Calculations on Cd2SeTe (P3m1, no. 156) with MS2 yield a ΔH_f of -0.47 eV/atom.
Calculations on MgCdZn2S3Te (Pmm2, no. 25) ((2,2) superlattice) with DFT (PBE) yield a ΔH_f of -0.78 eV/atom.
Calculations on a two-dimensional (2D) nanosheet of WS2 with MACE-MPA-0 (machine-learned potential) (remark: doubtful: it includes the strain energy of another functional's geometry) yield a ΔH_f of -0.83 eV/atom.
Calculations on Ga3AlN2Sb2 (Cm, no. 8) with DFT (PBEsol) yield a calculated band gap E_g of 0.00 eV.
Calculations on LiSbS2 (P4/mmm, no. 123) with PBE+D3(BJ) yield a V/N of 19.3 A^3/atom.
With DFT-LDA, we obtain for ZnCdTi2C2Se2 (Pmm2, no. 25) ((1,1) superlattice) a calculated band gap E_g of 0.00 eV.
With DFT (PBE), we obtain for a two-dimensional (2D) nanosheet of WO2 (bilayer, 0° twist, O at the hollow site) an ionization energy of 6.29 eV.
Calculations on a two-dimensional (2D) nanosheet of MoSe2 (two monolayers in the same orientation, selenium above selenium) with DFT-LDA yield an interlayer binding energy E_b of the two sheets of 0.086 J m⁻².
With PET-OMat-S (machine-learned potential), we obtain for CdHgZn2Se4 (P3m1, no. 156) ((2,2) superlattice) a ΔH_f of -0.53 eV/atom.
With rev-vdW-DF2, we obtain for a two-dimensional (2D) nanosheet of MoTe2 (180°-twisted bilayer with Te in the hollow position) an ionization energy of 5.11 eV.
Calculations on Li2HfTa (Pmm2, no. 25) with MS2 (remark: doubtful: it includes the strain energy of another functional's geometry) yield a ΔH_f of 0.40 eV/atom.
Calculations on Ni2Pd2SiGe3 (Pm, no. 6) ((1,1) superlattice) with r2SCAN meta-GGA yield an average nearest-neighbor distance around Ni (CN = 10) of 2.588 Å and an average nearest-neighbor distance around Pd (CN = 10) of 2.687 Å.
Calculations on CoNiGeSi (Pm, no. 6) ((1,1) superlattice) with PET-OMat-S (machine-learned potential) yield a Voigt–Reuss–Hill shear modulus of 64.32 GPa, a Young's modulus (Voigt–Reuss–Hill average) of 170.1 GPa and a frequency of the highest optical mode at Γ in the computed cell of 390.4 cm^-1.
With r2SCAN meta-GGA, we obtain for VGeSi (F222, no. 22) a V/N of 13.5 A^3/atom.
With PBE+D3, we obtain for In3PAs2 (Imm2, no. 44) a V/N of 28.2 A^3/atom.
Calculations on K2TaNbO6 (Fm-3m, no. 225) ((1,1) superlattice) with GW (G0W0 from PBEsol) yield a calculated band gap E_g of 2.93 eV. When KTa0.5Nb0.5O3 (alloy) is measured, the band gap is 3.6 eV.
Calculations on a sheet of InGaSe2 (two layers, parallel, Se over Se) with PBE+D3(BJ) yield a lattice parameter a of 3.888 Å, an average nearest-neighbor distance of 2.571 Å, a vertical distance between the top and bottom atoms of 13.98 Å and a spacing d between monolayer centers in the bilayer of 8.854 Å.
Calculations on AlGaN2 (P3m1, no. 156) ((1,1) superlattice) with DFT (PBEsol) yield a static dielectric constant of 9.4.
With DFT-LDA, we obtain for Ti2Cr2CN3 (Cmmm, no. 65) ((1,1) superlattice) a density of states within about 0.4 eV of the Fermi energy of 0.642 states/eV per atom, a spin polarization near the Fermi level of 19.53 % and a maximum local spin moment of 1.207 μB.
Calculations on a two-dimensional (2D) nanosheet of In2SeS (parallel bilayer, Se-on-S stacking) with HSE06@PBE yield a calculated E_g (direct) of 2.071 eV.
With AM05, we obtain for Ti2TaNbSi2Ge2 (Pmm2, no. 25) ((1,1) superlattice) a calculated band gap E_g of 0.00 eV.
Calculations on La2Pt2SiGe (Pmm2, no. 25) ((2,2) superlattice) with r2SCAN meta-GGA yield an average nearest-neighbor distance around Si (CN = 3) of 2.432 Å.
Calculations on Zr3CN (R32, no. 155) with DFT-LDA yield a density of states within about 0.4 eV of the Fermi energy of 0.616 states/eV per atom.
Calculations on a two-dimensional (2D) nanosheet of MoS2 (parallel bilayer, S-on-Mo stacking) with WC yield a calculated band gap E_g of 1.18 eV.